Simulation summary

hedenbergite (CaFeSi2O6), no spin by DFT-PBEsol => energy relative to the ferromagnetically initialized state 1003 meV per Fe atom
FePdB2 (Imma, no. 74), spins alternating (110) planes by DFT (r2SCAN) (remark: doubtful: it includes the strain energy of another functional's geometry) => energy relative to the ferromagnetically initialized state -45.22 meV per Fe atom
CaFe4Sb12 skutterudite, no spin by WC (remark: doubtful: it includes the strain energy of another functional's geometry) => energy relative to the ferromagnetically initialized state 27.29 meV per Fe atom
PtPd3Fe4 (I4/mmm, no. 139), no spin by AM05 (remark: doubtful: it includes the strain energy of another functional's geometry) => energy relative to the ferromagnetically initialized state 694.2 meV per Fe atom
TaNb3Fe8 (R3m, no. 160), no spin by mBEEF (remark: doubtful: it includes the strain energy of another functional's geometry) => energy relative to the ferromagnetically initialized state 293.9 meV per Fe atom
Fe2InSi (P4/mmm, no. 123), spins alternating (100) planes by hybrid DFT (HSE06) (remark: doubtful: it includes the strain energy of another functional's geometry) => energy relative to the ferromagnetically initialized state 42.23 meV per Fe atom
Fe3N2 (I4/mmm), no spin by PBEsol+SOC (remark: doubtful: it includes the strain energy of another functional's geometry) => energy relative to the ferromagnetically initialized state 56.83 meV per Fe atom
Sr2FeAsO6 (I4/m, no. 87), spins alternating (001) planes by hybrid DFT (HSE06) (remark: doubtful: it includes the strain energy of another functional's geometry) => energy relative to the ferromagnetically initialized state -29.98 meV per Fe atom
Nb3WFe2 (P4/mmm, no. 123), spins alternating (110) planes by vdW-DF-cx (remark: doubtful: it includes the strain energy of another functional's geometry) => energy relative to the ferromagnetically initialized state 30.94 meV per Fe atom
FeSnPb (Ima2, no. 46), spins alternating (100) planes by r2SCAN+rVV10 (remark: doubtful: it includes the strain energy of another functional's geometry) => energy relative to the ferromagnetically initialized state 375.7 meV per Fe atom
Fe10Si (C2/m), no spin by mBEEF (remark: doubtful: it includes the strain energy of another functional's geometry) => energy relative to the ferromagnetically initialized state 685.6 meV per Fe atom
FePt5 (Cmmm, no. 65), spins alternating (001) planes by N12 (remark: doubtful: it includes the strain energy of another functional's geometry) => energy relative to the ferromagnetically initialized state 35.16 meV per Fe atom
FeB (Pnma, no. 62), spins alternating (010) planes by LDA (VWN) (remark: doubtful: it includes the strain energy of another functional's geometry) => energy relative to the ferromagnetically initialized state 57.97 meV per Fe atom
NbFe2 (Fd-3m, no. 227), spins alternating (001) planes by LAK (remark: doubtful: it includes the strain energy of another functional's geometry) => energy relative to the ferromagnetically initialized state 284.7 meV per Fe atom
Ta2WFe (P4/mmm), spins alternating (110) planes by BLYP+SOC (remark: doubtful: it includes the strain energy of another functional's geometry) => energy relative to the ferromagnetically initialized state 51.27 meV per Fe atom
LaTa2Fe3 (P4/mmm, no. 123), no spin by DFT (r2SCAN) (remark: doubtful: it includes the strain energy of another functional's geometry) => energy relative to the ferromagnetically initialized state 40.99 meV per Fe atom